First-principles data

At the r2SCAN+rVV10 level, HfO$_{2}$ in the polar orthorhombic Pca2_1 structure with Al replacing 6.25% of the cations and O vacancies on 1.56% (compensating) and 1.56% (uncompensated) of the O sites (zero pressure, single Hf$_{30}$Al$_{2}$O$_{62}$ SQS realization, uniform (no nucleation or domain walls) switching through the tetragonal phase) (remark: not checked against measurements; the tetragonal structure is distorted) shows an energy barrier for polarization reversal of 81.3 meV per formula unit, a relative energy of the reversed state (initial state = 0, dopants not redistributed) of 57.4 meV per formula unit and a spontaneous polarization P$_{s}$ (half the switched charge along c) of 51.5 μC/cm². According to harmonic transition-state theory on RPBE//rev-vdW-DF2, NHN* → N$_{2}$* + H* on Mo(111) has a log10 of the forward rate constant in s⁻¹ at 200 °C of 8.3, a log10 of the forward rate constant in s⁻¹ at 300 °C of 9.2, a log10 of the forward rate constant in s⁻¹ at 400 °C of 9.8 and a log10(k$_{rev}$/s⁻¹) at 300 °C, per site at unit coverages of 2.8. At the r2SCAN meta-GGA level, an In atom (neighbours O at 2.07, 2.10, 2.13 and 2.22 Å; H at 1.94 Å; nearest metal In at 3.30 Å; 1.94 Å from the defect) at an O vacancy holding two H (charge +2; as one H on metal and a hydroxyl; the missing O was bonded to 4 In; nearest metals In at 2.0 Å, In at 2.1 Å, In at 2.7 Å, In at 2.8 Å and In at 3.8 Å) in amorphous form of In$_{2}$O$_{3}$ (remark: such values missed their lab check, which had only other elements; a learned potential made the glass) shows a ¹¹⁵In C_Q of 248 MHz and an asymmetry parameter of the nuclear quadrupole interaction of 0.72. According to binary-encounter-Bethe (BEB) theory on Hartree-Fock orbitals with an ωB97M-V threshold, gaseous In(OMe)2 (name: dimethoxoindium) (remark: not checked against measurements) has an electron-impact ionization rate constant (Maxwellian EEDF, T$_{e}$ = 2 eV) of 3.2e-16 m³/s, an electron-impact ionization rate constant (Maxwellian EEDF, T$_{e}$ = 3 eV) of 2.4e-15 m³/s, an electron-impact ionization rate constant (Maxwellian EEDF, T$_{e}$ = 5 eV) of 1.5e-14 m³/s and an electron-impact ionization rate constant (Maxwellian EEDF, T$_{e}$ = 10 eV) of 7.9e-14 m³/s. According to B3LYP-D4/C-PCM, the first transition state in the aqueous cleavage of the Si-Ge bond of SiH(OH)2-GeH3 (a cluster model of SiGe) by F⁻ (3 further explicit waters, etchant at 1 mol/L, associative path; at this point: Si-F forms) has a Si(central)–Ge(leaving) bond length of 2.381 Å, an unsigned wavenumber of the imaginary mode of 75 cm^-1, a length of the forming Si–F bond of 2.344 Å and an angle between the forming bond and the leaving-group bond of 76 degrees. According to HISS, a regular Si-N bond near the interface of nitrided SiO2 on the polar faces of 4H-SiC (0.3 Å into the amorphous SiO2 from interface 1, the Si face, (0001), of 4H-SiC against nitrided SiO2, total charge 0, reaction: Si-N + H2 → Si-H + H-N) (remark: one path at one site in one model; more than one step, with one saddle converged; not checked against measurements) has a transition-state energy, E$_{TS}$, with the bare neutral site and H$_{2}$ in the gas phase as the energy zero of 2.59 eV. At the LDA on r2SCAN geometries level, the coherent twin boundary on (112) in Ta (Im-3m) (after sliding sideways from the ideal structure, under 3% compressive strain along the plane's normal, counting the work against that constant stress) (remark: not checked against measurements) shows a planar fault energy of 308 mJ/m². At the transition-state theory on rev-vdW-DF2//r2SCAN+rVV10 level, the reaction PH2* → PH* + H* (decomposition of an adsorbed fragment; the group's H moves to a surface Ge atom that is bonded to its site, and its P atom bonds to a surface Ge atom that is bonded to its site) at neighbouring atoms of two dimers in one row (Ge-PH2 and Ge-H) on Ge(001)-(2×1) with no spectator adsorbates around the reaction site (2.56 nm² slab cell) (remark: r2SCAN+rVV10 missed its lab check on barriers) shows a log10(k/s⁻¹) at 300 °C of 6.0, a log10(k/s⁻¹) at 400 °C of 6.9 and a log10(k/s⁻¹) at 500 °C of 7.6. According to r2SCAN+rVV10, octafluorocyclobutane adsorbed on β-Si3N4(0001) with 6.0 F and 6.0 NH per nm² (molecular adsorption, coverage 0.67 nm⁻²) has a nearest nonbonded approach of adsorbate F to surface H of 2.23 Å and a largest adsorption-induced change in C-F bond length of 0.017 Å. According to PBE0-D3(BJ), the gas-phase reaction Al(dmap)3 + H2O → Al(OH)(dmap)2 + Hdmap (dmap: 1-dimethylamino-2-propoxo) has a modulus of the imaginary harmonic frequency of the transition structure of 915 cm^-1, a R$_{TS}$(O-H) for bond breaking of 1.193 Å, a R$_{TS}$(Al-O) for bond breaking of 2.026 Å, a transition-state O-H bond length (bond being formed) of 1.214 Å and a transition-state Al-O bond length (bond being formed) of 1.912 Å. At the rev-vdW-DF2 level, CH$_{2}$C(C)O* → CHC(C)O* + H* on Rh(211) (remark: this method missed its lab check) shows an activation barrier relative to the adsorbed reactant of 0.78 eV. At the ωB97M-V//ωB97X-D3(BJ) level, the ionizing collision of an electron with a free HfCl$_{2}$ molecule producing HfCl + Cl⁺ + 2e (remark: not checked against measurements) shows a thermochemical onset at 0 K of 18.25 eV. According to HSE06//r2SCAN+rVV10, the removal of one surface atom as HfF4(g) on initially clean amorphous HfO$_{2}$ after adsorption of 15.1 HF/nm² (lateral cell area of 1.20 nm²) (remark: not checked against measurements; a rebuilt layer, which a real surface needn't reach; an upper bound; one patch of a glass that a learned potential made) has a removal energy at the easiest site found, with any ligands taken from the surface of 2.14 eV. According to r2SCAN ΔSCF, a Ga atom (neighbours O at 1.86, 1.86, 1.96, 2.01 and 2.02 Å; nearest metal Ga at 2.81 Å; 2.97 Å from the defect) at interstitial H (charge +1; as a hydroxyl; nearest metals Ga at 2.4 Å, Ga at 2.5 Å, In at 2.7 Å, Ga at 2.8 Å and Ga at 3.0 Å) in amorphous In-Ga oxide (In:Ga = 1:5) (remark: not checked against measurements; a learned potential made the glass; without the cell's charged background, about 0.2 eV higher per unit of positive charge) has a Ga 2p binding energy relative to the average for gallium in the defect-free film of -0.17 eV. According to r2SCAN-D4//PBE0-D3(BJ), the gas-phase reaction Ge(iBu)4 → GeH(iBu)3 + Me2C=CH2 (remark: not checked against measurements) has a single-step barrier height in enthalpy at 298 K of 330.8 kJ/mol. According to rev-vdW-DF2, the reaction Cu(P(CH3)3)(acac)* → Cu(P(CH3)3)* + acac* on Cu(111) (acac: acetylacetonate) has a r(Cu···O) of the scissile bond in the transition structure of 2.34 Å, a rigid-slab imaginary frequency at the first-order saddle point, given as a positive number of 44 cm^-1, a net charge on the adsorbate at the saddle point (Bader partitioning) of -0.24 e and a change in forward activation energy on including zero-point energy of -0.02 eV. At the r2SCAN+rVV10 level, the reaction B-N + NH3 → B-NH2 + H-N of one molecule with one B-N bond in SiBCN (amorphous, 8 at% H, model formula Si$_{28}$B$_{24}$N$_{54}$C$_{8}$H$_{10}$) (at a representative 1.58 Å B–N bond, attacked B coordinated by 3 N, leaving N by 3 B and 1 Si at 103°, 106° and 136° to the bond) (remark: barely checked against measurements; the glass is a bond-switching model; this glass's gap and easiest reactions may be those of defects; probably about 0.2 eV too low, to judge by coupled cluster on molecules) shows a relative TS energy ΔE$_{TS}$ (w.r.t. the gas-phase reactant and guest-free glass) of 1.81 eV. According to ωB97M-V//PBE0-D3(BJ), the gas-phase reaction ZnH(nPr) → ZnH2 + propene (remark: not checked against measurements) has a single-step barrier height in enthalpy at 298 K of 175.1 kJ/mol, a single-step barrier height in Gibbs free energy at 298 K and 1 bar of 178 kJ/mol, a single-step barrier height in Gibbs free energy at 500 K and 1 bar of 179 kJ/mol and a single-step barrier height in Gibbs free energy at 700 K and 1 bar of 180 kJ/mol. At the r2SCAN meta-GGA level, antifluorite diiridium phosphide (remark: not checked against measurements; the lattice has imaginary phonons at 295 K in one or more functionals) shows a contribution of closed hole sheets to the total Fermi surface area of 100 %. According to ωB97M-V//ωB97X-D3(BJ), gaseous TiCl3(OEt) (name: trichloro(ethoxo)titanium) (remark: the ion is at best metastable) has a change in cation energy upon geometry optimization from the neutral structure of -0.68 eV. At the PBE0-D3(BJ)//ωB97X-D3(BJ) level, the gas-phase ion-pair formation e⁻ + MoCl4(OMe) → MoCl3(OMe)⁺ + Cl⁻ + e⁻ (remark: not checked against measurements) shows a thermochemical onset at 0 K of 6.90 eV. According to optB88-vdW//r2SCAN+rVV10, the reaction Ru(EtCp)2 → C14H17Ru* + H* (by C-H scission; Ru(EtCp)2 = bis(ethylcyclopentadienyl)ruthenium) on bare W(110) surface (lateral cell area: 1.13 nm²) (remark: r2SCAN+rVV10 missed its lab check on barriers; crowded by its periodic images) has an apparent barrier (transition state vs. separated reactants) of -3.12 eV. According to ωB97X-D3(BJ), gaseous P(OH)⁻ (doublet, anion of: hydroxophosphorus) has a harmonic wavenumber of normal mode 1 of 3 in order of increasing frequency of 695 cm^-1, a harmonic wavenumber of normal mode 2 of 3 in order of increasing frequency of 993 cm^-1 and a harmonic wavenumber of normal mode 3 of 3 in order of increasing frequency of 3903 cm^-1. At the r2SCAN meta-GGA level, N-doped amorphous In-Ga-O (one N_O, In:Ga = 2:1) (mean of the values at the individual sites) (remark: a learned potential made the glass; not checked against measurements, and a related check on crystals missed) shows a transition level (+1/−1) above E$_{v}$ of 1.07 eV.